Ga2STe2 (Imm2), at 6 GPa by LDA (remark: doubtful) => orientationally averaged electronic relative permittivity εr,∞ 10.58, directionally averaged long-wavelength refractive index 3.253
C6NbSi5 (P3m1, No. 156) by PBEsol => enthalpy of formation -0.10 eV/atom
AuPd3 (I4/mmm, No. 139), at 8 GPa by PBEsol (remark: without LO-TO splitting) => highest-frequency Γ mode without LO–TO splitting 231 cm⁻¹
CsCuK4O2Se (P4/mmm, No. 123) by r2SCAN => frequency of the lowest Γ-point optical mode (negative values denote imaginary frequencies) 51.71 cm⁻¹, orientationally averaged electronic relative permittivity εr,∞ 3.196, directionally averaged long-wavelength refractive index 1.788